At the LDA on r2SCAN+rVV10 geometries level, a free-standing (101) film of 8 cation layers cut from non-polar orthorhombic (Pbcn) Hf0.5Zr0.5O2 (indexed on a 4.9 × 5.7 × 5.2 Å cell, Hf and Zr in alternate planes, with 2 H2O taken up on each face per 41 Å² cell) (remark: not checked against measurements; it may have no barrier to the lower form; sensitive to the arrangement of H; only metastable) shows a magnitude of the vacuum-level step across the film of 0.12 eV.

According to r2SCAN on r2SCAN+rVV10 geometries, an isolated slab with 8 metal-atom layers built from bulk non-polar Pbcn HfO2 in the (101) orientation (Miller indices referred to a 4.9 × 5.7 × 5.2 Å cell, 2 H2O adsorbed per 41 Å² surface cell on each side) (remark: not checked against measurements; sensitive to the arrangement of H) has a magnitude of the vacuum-level step across the film of 0.00 eV.